First-principles data

formula, space group, system, theory, result, experiment
CdZnSnO4, Pmc21, -, PBEsol, lattice parameter a 3.149 Å; unit cell dimension b 5.312 Å; unit-cell edge length c 9.981 Å; mass density 7.171 g cm⁻³; mean nearest-neighbor separation 2.067 Å, -
HfTaC₂, #166, -, PBEsol, lattice parameter a 3.190 Å; unit-cell edge length c 15.69 Å; mass density 13.82 g cm⁻³; mean nearest-neighbor separation 2.245 Å, "Ta0.5Hf0.5C (alloy, rock salt, Fm-3m): density = 13.6 g/cm³ (X-ray diffraction)"
ScGaMgO₄, #160, -, PBE, lattice parameter a 3.333 Å; unit-cell edge length c 25.33 Å; mass density 4.149 g cm⁻³; mean nearest-neighbor separation 1.991 Å; shortest O–neighbor distance in the first coordination shell 1.925 Å; distance from O to its farthest first-shell neighbor 2.181 Å, -
Nb₂CN, #123, -, PBEsol, lattice parameter a 3.118 Å; unit-cell edge length c 4.420 Å; mass density 8.187 g cm⁻³; mean nearest-neighbor separation 2.205 Å, -
HfVAlC, #164, "P3̄m1 ordered phase, 0% dissimilar pairs", PBE, lattice parameter a 3.134 Å; unit-cell edge length c 13.65 Å; mass density 7.675 g cm⁻³; mean nearest-neighbor separation 2.311 Å, -
TaRuO₄, #14, -, PBEsol, lattice parameter a 4.929 Å; unit cell dimension b 4.936 Å; unit-cell edge length c 4.964 Å; mass density 9.517 g cm⁻³; mean nearest-neighbor separation 2.012 Å; cell angle beta (conventional cell) 90.80 deg, -
Na5PF2, P4/mmm, at 9 GPa, r2SCAN+D3(BJ), lattice parameter a 4.263 Å; unit-cell edge length c 6.712 Å; mass density 2.504 g cm⁻³; mean nearest-neighbor separation 2.229 Å; shortest Na–neighbor distance in the first coordination shell 2.137 Å; distance from Na to its farthest first-shell neighbor 2.159 Å, -
Ag2InSn, P4/mmm, +1% biaxial strain in the (001) plane, PBEsol, lattice parameter a 4.426 Å; unit-cell edge length c 4.201 Å; mass density 9.062 g cm⁻³; mean nearest-neighbor separation 3.051 Å; shortest Ag–neighbor distance in the first coordination shell 3.051 Å; distance from Ag to its farthest first-shell neighbor 3.130 Å, -